Calculated properties

Task: estimate the rev-vdW-DF2 result for TiMoS4 [P-6m2, No. 187] (remark: doubtful).
Answer: mean density of states in a window of roughly ±0.4 eV centred on EF 0.221 states/eV per atom

Task: estimate the DFT-LDA result for the (11-20) surface plane of HfMoCN [P3m1, No. 156] (5.9 Å thick).
Answer: mean density of states in a window of roughly ±0.2 eV centred on EF 0.603 states/eV per atom

Task: estimate the DFT (PBEsol) result for the neutral O vacancy (Vac_O) (next to 1 Nb and 2 V) in NbVO4 [I41md, No. 109] (relative to the pure elements, supercell of 36 atoms).
Answer: formation energy 5.34 eV

Q: What does DFT (PBEsol) give for a neutral P interstitial in In4N3P [P-43m] (32-atom cell)?
A: The computed HOMO-LUMO gap is 0.000 eV.

Task: estimate the PBEsol+D3(BJ) result for AlIn2GaAsP3 [Cm, No. 8].
Answer: V/N 22.8 A^3/atom

Q: What does HSE06@PBE give for the (110) surface plane of HfZrO4 [I41/a, No. 88] (3.5 Å thick)?
A: The computed smallest direct gap is 5.642 eV.

Task: estimate the DFT (PBEsol) result for Mn substituting for Fe (MnFe) (4-fold site) in Fe3O4 [Fd-3m, No. 227] (1 in every 12 substituted) (remark: not the ground state).
Answer: mean density of states in a window of roughly ±0.4 eV centred on EF 0.836 states/eV per atom, spin polarization near EF -87.89 %, net spin magnetisation per cell 25 μB and largest local magnetic moment (spin contribution) 4.023 μB

Task: estimate the DFT (PBEsol) result for the (110) surface plane of YNbPd [I4mm, No. 107] (9.1 Å thick).
Answer: surface energy per unit area 1.39 J/m2

Task: estimate the r2SCAN meta-GGA result for the (010) surface of SiGe [Ama2] (11.1 Å film, hydrogen-capped).
Answer: excess energy per unit surface area vs. the bulk and free H2 molecules 0.562 J/m2

Task: estimate the vdW-DF-cx result for the neutral O vacancy (VO) in Ge2N2O [Cmc21, No. 36] (supercell of 30 atoms).
Answer: computed width of the largest electronic gap close to EF 2.748 eV and computed HOMO-LUMO gap 2.748 eV

Task: estimate the PBE+D3(BJ) result for the neutral Pt vacancy (VPt) (next to 6 Te) in Pt4SSe4Te3 [P3m1, No. 156] (supercell of 36 atoms).
Answer: mean density of states in a window of roughly ±0.4 eV centred on EF 0.362 states/eV per atom

Task: estimate the PW91 result for the (11-20) surface plane of PtCu [P-6m2, No. 187] (5.5 Å thick).
Answer: workfunction 4.99 eV